Simulation summary

Task: estimate the r2SCAN+rVV10 result for the reaction [C2H6N]* + Ru(EtCp)2 → EtCp* + [C2H6N]Ru(EtCp) (Ru(EtCp)2 = bis(ethylcyclopentadienyl)ruthenium) at a full inhibitor layer of (dimethylamino)trimethylsilane (bound by SiMe3(NMe2) → SiC3H9* + C2H6N*; 1.1 per nm²) on O-precovered Ru(0001) (θ = 0.25 ML, hcp hollows, 2×2 structure) (A = 1.76 nm² per cell) (remark: not checked against measurements; a structure isn't fully relaxed).
Answer: E(separated products) − E(separated reactants) 2.97 eV

Task: estimate the transition-state theory on ωB97M-V//r2SCAN+rVV10 result for the reaction Ru(chd)(CO)2* + H2 → RuH(CO)2(chd·H)* (and then RuC8H10O2 leaves to the gas) on Ru(chd)(CO)2*-decorated amorphous HfO2 (6.7 OH per nm²), made by Ru(chd)(CO)3 → Ru(chd)(CO)2* + CO (supercell area 1.19 nm², p_gas = 10 Pa) (remark: not checked against measurements; a higher saddle may lie on the way; a lower path may exist; an upper limit; one patch of a glass that a learned potential made).
Answer: log10(net TOF / s⁻¹) at 150 °C, without competing reactions -5.9, log10(net TOF / s⁻¹) at 250 °C, without competing reactions -4.0, log10(net TOF / s⁻¹) at 350 °C, without competing reactions -2.7 and log10(net TOF / s⁻¹) at 450 °C, without competing reactions -1.8

Q: What does r2SCAN+rVV10 give for the reaction AlHMe2 → AlMe2* + H* (AlHMe2 = hydridodimethylaluminium) at a full inhibitor layer of butanethiol (bound by BuSH → C4H9S* + ½ H2; 6.1 per nm²), less one molecule per cell, on bare Cu(111) (1.48 nm² cell) (remark: not checked against measurements)?
A: The ΔE‡ relative to the separated reactants is -1.34 eV, the activation barrier relative to the adsorbed state is 0.28 eV and the E(adsorbed products) − E(separated reactants) is -1.68 eV.

Task: estimate the transition-state theory on ωB97M-V//r2SCAN+rVV10 result for the reaction O-[C3H9Si]* + Mn(iPr-amd)2 → O-Mn(iPr-amd)* + [C3H9Si]iPr-amd (Mn(iPr-amd)2 = bis(N,N'-diisopropylacetamidinato)manganese) at a full inhibitor layer of (dimethylamino)trimethylsilane (bound by SiMe3(NMe2) + H* → SiC3H9* + C2H7N; 0.7 per nm²) on methylated a-SiO2 representing SiOCH, with surface densities of 2.8 nm⁻² for Si-CH3 and 1.4 nm⁻² for OH (supercell area 1.45 nm², p_gas = 10 Pa) (remark: not checked against measurements; one patch of a glass that a learned potential made; the slab may have a lower form; with estimated vibrations).
Answer: lg(k/s⁻¹) for the reaction starting from the adsorbed state, 250 °C -10.2

Q: What does transition-state theory on rev-vdW-DF2//r2SCAN+rVV10 give for the reaction [C4H7O]* + MoF6 → F* + [C4H7O]MoF5* at a full inhibitor layer of butanal (bound by butanal → C4H7O* + ½ H2; 4.0 per nm²) on pristine W(110) (supercell area 1.48 nm², p_gas = 10 Pa) (remark: not checked against measurements; from a constrained structure, not a true saddle; the top may be a constrained point on the way into the layer; with estimated vibrations)?
A: The lg(k_rev/s⁻¹), T = 400 °C is 6.0.

Q: What does rev-vdW-DF2//r2SCAN+rVV10 give for the reaction InMe3 → InMe2* + Me* (InMe3 = trimethylindium) at a full inhibitor layer of aniline (bound by aniline → C6H6N* + ½ H2; 4.5 per nm²), less one molecule per cell, on bare TiN(100) surface (A = 1.78 nm² per cell) (remark: not checked against measurements)?
A: The E(adsorbed products) − E(separated reactants) is 0.03 eV.